compound, symmetry, theory, mean atomic volume [A^3/atom]
Sc3InN4, C2/m, PET-OMAD-S+D3(BJ) (machine-learned potential), 11